Calculations on La4Ni3Pt [Pmm2] with DFT-r2SCAN yield a density of states at the Fermi level of 0.76 per eV per atom.
With DFT-r2SCAN, we obtain for Rh3IrAl4 [Pmmm] a density of states at the Fermi level of 0.24 per eV per atom.
With DFT-r2SCAN, we obtain for LaVNiP2 [I-4m2] a density of states at the Fermi level of 0.31 per eV per atom.
Calculations on TaVRh2 [P4/mmm] with DFT-r2SCAN yield a density of states at the Fermi level of 0.53 per eV per atom.
With DFT-r2SCAN, we obtain for FeCoIrZn [F-43m] a density of states at the Fermi level of 0.59 per eV per atom.
With DFT-r2SCAN, we obtain for V2Pd6Cu [Fmmm] a density of states at the Fermi level of 0.61 per eV per atom.
With DFT-r2SCAN, we obtain for Ta2NbIr [Fm-3m] a density of states at the Fermi level of 0.28 per eV per atom.
With DFT-r2SCAN, we obtain for ScPd3Au4 [Immm] a density of states at the Fermi level of 0.40 per eV per atom.
With DFT-r2SCAN, we obtain for La6AuIn3 [Pnnm] a density of states at the Fermi level of 0.63 per eV per atom.
With DFT-r2SCAN, we obtain for CaZn3Ga2 [Immm] a density of states at the Fermi level of 0.24 per eV per atom.
With DFT-r2SCAN, we obtain for Ca2IrPdN [P4/mmm] a density of states at the Fermi level of 0.32 per eV per atom.
With r2SCAN+rVV10, we obtain for La4Mn3Sb8 [I-42m] a density of states at the Fermi level of 0.29 per eV per atom.
Calculations on La3Pt2Cu4 [C2/m] with DFT-r2SCAN yield a density of states at the Fermi level of 0.69 per eV per atom.
With DFT-r2SCAN, we obtain for YMo2Ge2C [P4/mmm] a density of states at the Fermi level of 0.49 per eV per atom.
Calculations on TiNiP [P-62m] with DFT-r2SCAN yield a density of states at the Fermi level of 0.57 per eV per atom.
Calculations on Sn3Sb2Te [Fddd] with r2SCAN+rVV10 yield a density of states at the Fermi level of 0.46 per eV per atom.
With DFT-r2SCAN, we obtain for La7RuPt4 [Cm] a density of states at the Fermi level of 0.69 per eV per atom.
Calculations on Zr2Ni2Si [C2/c] with DFT-r2SCAN yield a density of states at the Fermi level of 0.84 per eV per atom.
With r2SCAN+U, we obtain for SrCa7Mn5Ti3O23 [P1] a density of states at the Fermi level of 0.044 per eV per atom.
Calculations on MgZr2Co2 [P4/mbm] with DFT-r2SCAN yield a density of states at the Fermi level of 1.00 per eV per atom.
Calculations on Sc6Ir5Ag [Immm] with DFT-r2SCAN yield a density of states at the Fermi level of 0.38 per eV per atom.
Calculations on MnAl2Ge [Cmcm] with DFT-r2SCAN yield a density of states at the Fermi level of 0.15 per eV per atom.
With DFT-r2SCAN, we obtain for Ta3Mo2Cr [Cmmm] a density of states at the Fermi level of 0.70 per eV per atom.
Calculations on Y8CAs3Te3 [R-3m] with r2SCAN+rVV10 yield a density of states at the Fermi level of 0.64 per eV per atom.